Calculated properties

We ran HSE06 hybrid DFT on a Si vacancy near the SiO2 interface with fully relaxed (001)-oriented Si0.5Ge0.5 (Si0.5Ge0.5 side of interface 2, d = 3.3 Å, NN = 2 Ge + 2 Si) (remark: one site in one model; one charge is only metastable; a nearby site is lower; a lower state of another sort isn't counted; includes a wider rearrangement of the stack; this method missed its lab check) and found that its defect transition level (+1/0) above EV of Si0.5Ge0.5 is -0.23 eV, its distance below the Si0.5Ge0.5 CBM of the Fermi level at which charge states +1 and 0 have equal formation energy is 1.16 eV, its Fermi level above the amorphous SiO2 VBM at which charge states +1 and 0 have equal formation energy is 4.03 eV and its CTL (+1/0) depth below the a-SiO2 CBM is 3.44 eV.